Computed values

crystal & symmetry & system & method & remark & result & expt. \\
\hline
LiO2 (lithium superoxide) & Pbca & (001)-oriented surface, 11.0-Å-thick slab & DFT-HSE06 & - & EA 4.08 eV & - \\
AuCu5 & Cmmm & V_Au^{0}, 36-atom supercell & rev-vdW-DF2 & - & density of states within about 0.4 eV of the Fermi energy 0.308 states/eV per atom & - \\
Mo2CoNi & I4/mmm & neutral Mo vacancy, 32-atom cell & DFT-r2SCAN & - & density of states within about 0.4 eV of the Fermi energy 0.747 states/eV per atom; spin polarization P close to the Fermi level 14.48 %; net magnetic moment of the simulation cell (spin only) 8.356 μ_B; max. atomic spin moment m_s 1.391 μ_B & - \\
CoAg2Cu (11-20) surface & R3m & 5.4-Å-thick slab & DFT-PBEsol & - & max. atomic spin moment m_s 1.807 μ_B & - \\
NbSn2S3Se3 & P3m1 & - & HSE06+D3(BJ) & - & density of states within about 0.4 eV of the Fermi energy 0.169 states/eV per atom & - \\
Cu3Au-type MnNi3 & - & Ga_Ni, substitution level 1/24 & DFT-r2SCAN & doubtful & net magnetic moment of the simulation cell (spin only) 43.66 μ_B & - \\
AgH3NBr & P21/m & - & vdW-DF2 & doubtful: it includes the strain energy of another functional's geometry & ΔE_f -0.40 eV atom⁻¹ & - \\
glaserite-type K3YbV2O8 & - & Vac_K^{0} (20-fold site), 28-atom supercell & mTASK & 4f levels left out; 4f moments left out & calculated HOMO-LUMO gap 0.000 eV & - \\
CdAs2 (cadmium diarsenide) & I4122 & Mg_Cd, substitution level 1/8 & r2SCAN+rVV10 & - & calculated widest gap in the density of states around E_F 0.756 eV; calculated HOMO-LUMO gap 0.756 eV & undoped CdAs2 (tetragonal, I4122): band gap 1.0 eV \\
Ni4Si & I4/m & - & DFT (LDA) & - & density of states within about 0.4 eV of the Fermi energy 1.098 states/eV per atom & - \\
PtAg4 & R-3m & Cd_Ag (next to 12 Ag), substitution level 1/28 & DFT (LDA) & doubtful: it includes the strain energy of another functional's geometry & energy of substitution -0.27 eV & - \\
Hf4PtS10 & C2/m & two-dimensional (2D) nanosheet, 2L & N12-SX & - & VBM depth below vacuum 6.81 eV & - \\